Simulation summary

| crystal | system | theory | remark | lower limit of log10 of the uptake-rate ratio Ru(0001)/SiO2 at 150 °C | maximum log10 ratio of uptake rates, Ru(0001) over SiO2, at 150 °C (upper bound) |
|---|---|---|---|---|---|
| bare Ru(0001) versus amorphous SiO2 with 4.1 OH per nm² | initial uptake of (2,4-dimethylpentadienyl)(ethylcyclopentadienyl)ruthenium after the inhibitor acetylacetone (enol) (100 Pa; a full layer wherever it stays), precursor at 10 Pa | transition-state theory on r²SCAN+rVV10 (no better than guessing on published processes) | this method missed its lab check on sticking probabilities; first steps on ideal surfaces, not a film's selectivity; one patch of a glass that a learned potential made; the limits are for a further step that takes 1 s or no time; the slab has a lower form; this approach missed its lab check on selectivity; uptake on Ru(0001) may be too high; uptake on SiO2 is rough | -12.1 | -4.4 |